bare W(110) slab, reaction Hf(NMe2)4 → C8H23HfN4* + H* (by C-H scission; Hf(NMe2)4 = tetrakis(dimethylamido)hafnium) at a full inhibitor layer of acetylacetone (enol) (bound by Hacac → C5H7O2* + ½ H2; 2.7 per nm²), in-plane cell area 1.48 nm², pressure of the gas 10 Pa by transition-state theory on optB88-vdW//r2SCAN+rVV10 (remark: not checked against measurements; a product has no bond to the surface, and might desorb; an unconfirmed saddle; with estimated vibrations) => log10 of the reverse rate constant in s⁻¹ at 250 °C 3.8
methylated a-SiO₂ slab modeling SiOCH, bearing 2.8 Si-CH₃ groups and 1.4 OH groups per nm², reaction O-H* + Ru(PhEt)(Et-chd) → O-Ru(PhEt)(Et-chd·H)* (Ru(PhEt)(Et-chd) = (1-ethyl-1,4-cyclohexadiene)(ethylbenzene)ruthenium) at a full inhibitor layer of (dimethylamino)trimethylsilane (bound by SiMe3(NMe2) + H* → SiC3H9* + C2H7N; 0.7 per nm²), in-plane cell area 1.45 nm², pressure of the gas 10 Pa by transition-state theory on ωB97M-V//r2SCAN+rVV10 (remark: not checked against measurements; a spectator ligand has slipped on or left its metal; one patch of a glass that a learned potential made; the slab may have a lower form; with estimated vibrations) => log10 of the reverse rate constant in s⁻¹ at 250 °C -2.7
amorphous Al₂O₃ with 7.2 OH per 100 Å² of surface, reaction O-H* + HBpin → O-B(pin)* + H2 (HBpin = pinacolborane), in-plane cell area 1.11 nm², pressure of the gas 10 Pa by transition-state theory on r2SCAN+rVV10 (remark: this method missed its lab check on sticking probabilities; a higher saddle may lie on the way; one patch of a glass that a learned potential made; other bonds change too; the slab has a lower form) => log10 of the reverse rate constant in s⁻¹ at 250 °C -2.0, lg of the reactive collision probability at the surface at 250 °C -1.0
bare TiN(100) slab, reaction Ru(EtCp)2 → C14H17Ru* + H* (by C-H scission, on the surface's metal atoms; Ru(EtCp)2 = bis(ethylcyclopentadienyl)ruthenium) at a full inhibitor layer of hexamethyldisilazane (bound by SiMe3(NHSiMe3) → Si2C6H18N* + ½ H2; 1.7 per nm²), less one molecule per cell,, in-plane cell area 1.78 nm², pressure of the gas 10 Pa by transition-state theory on optB88-vdW//r2SCAN+rVV10 (remark: not checked against measurements; from a constrained structure, not a true saddle; its electronic state is in doubt; other bonds change too; with estimated vibrations) => log10 of the reverse rate constant in s⁻¹ at 250 °C 12.7
amorphous HfO₂ with 6.7 OH per 100 Å² of surface, reaction O-H* + WCl5 → O-WCl4* + HCl, in-plane cell area 1.19 nm², pressure of the gas 10 Pa by transition-state theory on optB88-vdW//r2SCAN+rVV10 (remark: r2SCAN+rVV10 missed its lab check on sticking probabilities; a higher saddle may lie on the way; one patch of a glass that a learned potential made; other bonds change too; the saddle may be that of another motion; with estimated vibrations) => log10 of the reverse rate constant in s⁻¹ at 250 °C 12.5, lg of the reactive collision probability at the surface at 250 °C 0.0
OH- and NH-terminated β-Si₃N₄(0001) (6.0 OH/nm², 6.0 NH/nm²), reaction O-H* + HfI4 → O-HfI3* + HI, in-plane cell area 1.50 nm², pressure of the gas 10 Pa by transition-state theory on ωB97M-V//r2SCAN+rVV10 (remark: r2SCAN+rVV10 missed its lab check on sticking probabilities; a lower path may exist; the slab has a lower form) => log10 of the reverse rate constant in s⁻¹ at 250 °C 2.5, lg of the reactive collision probability at the surface at 250 °C -4.6
bare Ru(0001) slab, reaction RuCpEt(CO)2 → C9H9O2Ru* + H* (by C-H scission; RuCpEt(CO)2 = dicarbonyl(cyclopentadienyl)(ethyl)ruthenium) at a full inhibitor layer of acetic acid (bound by AcOH → C2H3O2* + ½ H2; 7.6 per nm²), less one molecule per cell,, in-plane cell area 1.57 nm², pressure of the gas 10 Pa by transition-state theory on optB88-vdW//r2SCAN+rVV10 (remark: not checked against measurements; a product has no bond to the surface, and might desorb; other bonds change too; with estimated vibrations) => log10 of the reverse rate constant in s⁻¹ at 250 °C 10.3
bare C54-phase TiSi₂(001), reaction HfCp2Cl2 → Hf(C5H5)Cl2* + C5H5* (with further changes of bonds; HfCp2Cl2 = dichlorobis(cyclopentadienyl)hafnium), in-plane cell area 1.57 nm², pressure of the gas 10 Pa by transition-state theory on optB88-vdW//r2SCAN+rVV10 (remark: r2SCAN+rVV10 missed its lab check on sticking probabilities; a higher saddle may lie on the way; other bonds change too; the saddle may be that of another motion; the slab has a lower form) => log10 of the reverse rate constant in s⁻¹ at 250 °C 7.1, lg of the reactive collision probability at the surface at 250 °C 0.0
bare Cu(111) slab, reaction HfCp(NMe2)3 → C11H22HfN3* + H* (by C-H scission; HfCp(NMe2)3 = (cyclopentadienyl)tris(dimethylamido)hafnium) at a full inhibitor layer of 1,3-dimethylimidazol-2-ylidene (bound by IMe → C5H7N2* + ½ H2; 3.4 per nm²), less one molecule per cell,, in-plane cell area 1.48 nm², pressure of the gas 10 Pa by transition-state theory on optB88-vdW//r2SCAN+rVV10 (remark: not checked against measurements; a higher saddle may lie on the way; a product has no bond to the surface, and might desorb; an unconfirmed saddle; the inhibitors move aside, over an unknown barrier; with estimated vibrations) => log10 of the reverse rate constant in s⁻¹ at 250 °C 8.9
bare Mo(110) slab, reaction HfCp2Cl2 → C10H9Cl2Hf* + H* (by C-H scission; HfCp2Cl2 = dichlorobis(cyclopentadienyl)hafnium), in-plane cell area 1.12 nm², pressure of the gas 10 Pa by transition-state theory on optB88-vdW//r2SCAN+rVV10 (remark: r2SCAN+rVV10 missed its lab check on sticking probabilities; from a constrained structure, not a true saddle; with estimated vibrations) => log10 of the reverse rate constant in s⁻¹ at 250 °C -5.5, lg of the reactive collision probability at the surface at 250 °C 0.0